compound; case; theory; energy of mixing from HfZrSe2Te2 and HfZrS2Te2 as such sheets [meV/atom]
ZrHfSeSTe2; nanosheet; PET-MAD-S 1.6 (machine-learned potential); 1.349